{"compound": "C9H15NO7S", "space_group": "P1", "method": "r2SCAN+rVV10", "CBM effective mass [mₑ]": 1.20}
{"compound": "CrTi3V2P6O24", "space_group": "R3", "method": "r2SCAN+U shifted to the HSE06 gap", "refractive index at 589 nm (E ⊥ c)": 1.96, "real part of the refractive index for E ∥ c at 589 nm": 1.90}